Calculated properties

O vacancy with added H near the interface of La-doped HfO2/SiO2 on Si(001), 0.2 Å into the amorphous HfO2 from interface 2, the first interface of SiO2 with HfO2; HISS (remark: one site in one model; the passivant doesn't stay bonded at the defect; includes a wider rearrangement of the stack; its depth differs with its charge; the same calculation in HSE06 missed its lab check); +3/+1 CTL with respect to the VBM of Si: 0.83 eV
trivalent Si center back-bonded to two Si atoms and one O atom near the interface of Si(001)/SiO2/ZrO2, 0.5 Å into the silicon from its lower (001) interface with SiO2 (interface 4); TASK (remark: one site in one model; the same calculation in HSE06 failed its lab check); 0/-1 CTL with respect to the VBM of Si: 0.80 eV
ordinary Si–Si bond with additional S in the vicinity of the interface of SiO2 with (001) silicon (model 2), d_int = 1.9 Å (in Si, from interface #1); HSE06 (remark: one site in one model; one charge is only metastable; the passivant doesn't stay bonded at the defect; the defect moves or rebonds away from this site; this method missed its lab check); +2/0 CTL with respect to the VBM of Si: -0.36 eV; +1/0 CTL with respect to the VBM of Si: -0.62 eV
an N vacancy with added H near the interface of Si3N4 on Si(001), 0.1 Å into the Si from interface 1; HSE06 (remark: one site in one model; one charge is only metastable; includes a wider rearrangement of the stack; this method missed its lab check); +2/+1 CTL with respect to the VBM of Si: -0.18 eV; +1/0 CTL with respect to the VBM of Si: -0.14 eV
near-interface O vacancy in HfO2/Si(001), 3.2 Å into amorphous HfO2 from interface 2, the lower (001) face of Si against HfO2, site bonded to 3 Hf; TASK (remark: one site in one model; not converged with the cell's size; a lower structure may be missing; the same calculation in HSE06 missed its lab check); +2/+1 CTL with respect to the VBM of Si: 0.20 eV
a Si dangling bond (backed by three Si) near the interface of Hf0.5Zr0.5O2/SiO2 on Si(001), 0.6 Å into the Si from interface 1, the upper (001) face of Si against SiO2; r2SCAN (remark: one site in one model; one charge is only metastable; the same calculation in HSE06 failed its lab check); +1/0 CTL with respect to the VBM of Si: -0.15 eV
trivalent Si center back-bonded to two Si atoms and one O atom near the interface of Si(001)/SiO2/Al2O3, 0.5 Å into the silicon from its lower (001) interface with SiO2 (interface 4); r2SCAN (remark: one site in one model; one charge is only metastable; the same calculation in HSE06 failed its lab check); 0/-1 CTL with respect to the VBM of Si: 1.03 eV
near-interface N vacancy in Si4O5N2/Si(001), distance to interface 1 = 1.7 Å, in a-Si4O5N2, Si coordination number 3; r2SCAN (remark: one site in one model; not converged with the cell's size; the same calculation in HSE06 missed its lab check); +1/-1 CTL with respect to the VBM of Si: 0.46 eV
near-interface O vacancy in Si2N2O/Si(001), distance to interface 2 = 1.8 Å, in a-Si2N2O, Si coordination number 2; TASK (remark: one site in one model; a lower state of another sort isn't counted; the same calculation in HSE06 missed its lab check); +1/0 CTL with respect to the VBM of Si: 0.27 eV
Si dangling bond back-bonded to two Si and one O near the Al2O3/Si(001) interface, 0.6 Å into the silicon from its lower (001) interface with Al2O3 (interface 2); r2SCAN (remark: one site in one model; the same calculation in HSE06 failed its lab check); +1/0 CTL with respect to the VBM of Si: 0.00 eV; 0/-1 CTL with respect to the VBM of Si: 0.28 eV